AlN in the wurtzite structure with 25% Mg and 25% Zr cation substitution and with doped and dopant-free cation planes alternating along c, stress-free, Al24Mg12Zr12N48 cell / HSE06 (remark: the same calculation in r2SCAN+rVV10 missed its lab check) / optical permittivity perpendicular to c: 5.08 / optical permittivity along c: 5.23
wurtzite-type GaN with beryllium substituted on 25% and zirconium on 25% of the cation sites, stress-free, one quasi-random Ga24Be12Zr12N48 cell / r2SCAN (remark: the same calculation in r2SCAN+rVV10 missed its lab check) / optical permittivity perpendicular to c: 6.10 / optical permittivity along c: 6.23
wurtzite-type GaN with zinc substituted on 12.5% and germanium on 12.5% of the cation sites, stress-free, one quasi-random Ga36Zn6Ge6N48 cell / r2SCAN (remark: the same calculation in r2SCAN+rVV10 missed its lab check) / optical permittivity perpendicular to c: 5.59 / optical permittivity along c: 5.79